Calculated properties

a Si dangling bond (backed by three O) near the interface of SiO2 on Si0.5Ge0.5(001) strained to Si, 3.6 Å into the amorphous SiO2 from interface 2, total charge 0, reaction: Si-Cl + H2O → Si-OH + HCl; HISS + transition-state theory with a kT/h prefactor (remark: one path at one site in one model; not checked against measurements); log10 of the backward rate constant in s⁻¹, including ZPE correction, at 125 °C: -6.8; log10 of the backward rate constant in s⁻¹, including ZPE correction, at 400 °C: 1.5